DFT results

Q: What does DFT-PBEsol give for Sc2InGaO6 [R3, rhombohedral]?
A: The elastic constant C44 is 73.30 GPa, the Poisson's ratio (Hill average) is 0.324, the longitudinal speed of sound in a polycrystal is 7.258 km/s, the transverse speed of sound in a polycrystal is 3.704 km/s and the elastic Debye temperature is 549.3 K.

Task: estimate the SevenNet-0 (machine-learned potential) result for In5Ga2Sb7 [R3m, rhombohedral].
Answer: elastic constant C44 11.99 GPa, Poisson's ratio (Hill average) 0.345 and Vickers hardness (empirical estimate) 1.918 GPa

Task: estimate the MACE-MPA-0 (machine-learned potential) result for YSc4N5 [I4/m, tetragonal].
Answer: elastic constant C44 156.9 GPa, Poisson's ratio (Hill average) 0.175, longitudinal speed of sound in a polycrystal 9.016 km/s, transverse speed of sound in a polycrystal 5.658 km/s and elastic Debye temperature 804.7 K

Task: estimate the MACE-MPA-0 (machine-learned potential) result for FeNiZnSn [P4mm, tetragonal] (remark: doubtful: it relaxed to a cell whose proportions differ from the given one's by over 8%).
Answer: elastic constant C44 58.56 GPa and Poisson's ratio (Hill average) 0.360

Task: estimate the PET-OMAD-S (machine-learned potential) result for Sr2AgAuBi2 [P-6m2, hexagonal].
Answer: elastic constant C44 19.72 GPa, Poisson's ratio (Hill average) 0.264, longitudinal speed of sound in a polycrystal 2.928 km/s, transverse speed of sound in a polycrystal 1.658 km/s and elastic Debye temperature 178.8 K

Task: estimate the DFT-PBE result for CdZnO2 [P-4m2, tetragonal] (remark: doubtful).
Answer: elastic constant C44 39.75 GPa, Poisson's ratio (Hill average) 0.387, longitudinal speed of sound in a polycrystal 4.888 km/s, transverse speed of sound in a polycrystal 2.098 km/s and elastic Debye temperature 289.9 K

Task: estimate the EAM (force field) result for Fe2CoPd [P4/mmm, tetragonal].
Answer: elastic constant C44 98.23 GPa

Task: estimate the PET-OMat-S (machine-learned potential) result for Ga4AlB3N4As4 [P3m1, trigonal].
Answer: elastic constant C44 55.55 GPa, highest zone-centre vibration of the computed cell 825.9 cm⁻¹ and energy of mixing from GaAlNAs and GaBNAs in the P3m1 structure 39.28 meV/atom

Task: estimate the PBE+D3(BJ) result for TaWSSe3 [P3m1, trigonal].
Answer: elastic constant C44 15.62 GPa and Poisson's ratio (Hill average) 0.241

Q: What does DFT-PBEsol give for NaLiNb2O6 [R3]?
A: The elastic constant C44 is 23.04 GPa, the Poisson's ratio (Hill average) is 0.300, the longitudinal speed of sound in a polycrystal is 5.569 km/s, the transverse speed of sound in a polycrystal is 2.977 km/s and the elastic Debye temperature is 433.5 K.

Q: What does SevenNet-0+D3(BJ) (machine-learned potential) give for Sc4Zr3O12 (scandium zirconate) [R-3, rhombohedral]?
A: The elastic constant C44 is 100.3 GPa and the highest zone-centre vibration of the computed cell is 717.4 cm⁻¹.

Task: estimate the MACE-MPA-0 (machine-learned potential) result for CoAuIn4 [R-3m, rhombohedral].
Answer: elastic constant C44 27.42 GPa, Poisson's ratio (Hill average) 0.324, longitudinal speed of sound in a polycrystal 3.470 km/s, transverse speed of sound in a polycrystal 1.769 km/s and elastic Debye temperature 210.3 K

Task: estimate the SevenNet-l3i5 (machine-learned potential) result for Cr4FeCoB4 [P4/m, tetragonal].
Answer: elastic constant C44 200.3 GPa, highest zone-centre vibration of the computed cell 628.7 cm⁻¹, Poisson's ratio (Hill average) 0.312, longitudinal speed of sound in a polycrystal 8.386 km/s, transverse speed of sound in a polycrystal 4.386 km/s and elastic Debye temperature 705.1 K

Q: What does PET-MAD-S 1.6 (machine-learned potential) give for In4ScAlAs6 [P3m1]?
A: The elastic constant C44 is 11.89 GPa and the highest zone-centre vibration of the computed cell is 359.1 cm⁻¹.

Task: estimate the SevenNet-0 (machine-learned potential) result for In3GaAlP5 [R3m, rhombohedral].
Answer: elastic constant C44 25.08 GPa, Poisson's ratio (Hill average) 0.308, Vickers hardness (empirical estimate) 4.209 GPa, longitudinal speed of sound in a polycrystal 4.944 km/s, transverse speed of sound in a polycrystal 2.606 km/s and elastic Debye temperature 300.2 K

Task: estimate the PET-OMat-S+D3(BJ) (machine-learned potential) result for InGa3TeSe3 [P3m1, trigonal].
Answer: elastic constant C44 8.24 GPa and Poisson's ratio (Hill average) 0.275

Task: estimate the MACE-MPA-0 (machine-learned potential) result for La4Hf3O12 [R-3, rhombohedral].
Answer: elastic constant C44 74.60 GPa, highest zone-centre vibration of the computed cell 717.7 cm⁻¹, Poisson's ratio (Hill average) 0.287, longitudinal speed of sound in a polycrystal 5.466 km/s, transverse speed of sound in a polycrystal 2.987 km/s and elastic Debye temperature 413.7 K

Task: estimate the DFT-PBE result for LiMnAsO4 [I-4].
Answer: elastic constant C44 26.52 GPa, largest spin moment on one atom 4.423 μB, Poisson's ratio (Hill average) 0.345, longitudinal speed of sound in a polycrystal 4.666 km/s, transverse speed of sound in a polycrystal 2.272 km/s and elastic Debye temperature 314.6 K

Task: estimate the DFT (r2SCAN) result for CsYCdN2 [P-4m2, tetragonal].
Answer: elastic constant C44 2.19 GPa and Poisson's ratio (Hill average) 0.337

Task: estimate the DFT-PBEsol result for Cd5S2SeTe2 [R3m] (remark: doubtful).
Answer: elastic constant C44 12.39 GPa, Poisson's ratio (Hill average) 0.374, longitudinal speed of sound in a polycrystal 3.491 km/s, transverse speed of sound in a polycrystal 1.564 km/s and elastic Debye temperature 170.7 K

Q: What does PET-OMat-S (machine-learned potential) give for Hf2TiCN2 [P3m1, trigonal]?
A: The elastic constant C44 is 168.2 GPa and the Poisson's ratio (Hill average) is 0.237.

Q: What does PET-OMat-S+D3(BJ) (machine-learned potential) give for Y4AlGaN6 [R3, rhombohedral]?
A: The elastic constant C44 is 65.00 GPa, the highest zone-centre vibration of the computed cell is 642.4 cm⁻¹, the energy of mixing from Y2AlN3 and Y2GaN3 in the R3 structure is 3.221 meV/atom, the Poisson's ratio (Hill average) is 0.366, the longitudinal speed of sound in a polycrystal is 5.940 km/s and the transverse speed of sound in a polycrystal is 2.730 km/s.

Task: estimate the PET-OMAD-S (machine-learned potential) result for Sn2Si2Ge3C [R3m].
Answer: elastic constant C44 31.48 GPa and highest zone-centre vibration of the computed cell 712.7 cm⁻¹

Q: What does SevenNet-0 (machine-learned potential) give for ZnAlGaSe4 [I-4, tetragonal]?
A: The elastic constant C44 is 27.54 GPa, the highest zone-centre vibration of the computed cell is 328.5 cm⁻¹, the Poisson's ratio (Hill average) is 0.269, the longitudinal speed of sound in a polycrystal is 3.763 km/s, the transverse speed of sound in a polycrystal is 2.116 km/s and the elastic Debye temperature is 239.7 K.